DFT results

rhombohedral antimony telluride, Na(i) / r2SCAN+rVV10 / shortest Na–Te bond length, q = +1: 3.00 angstrom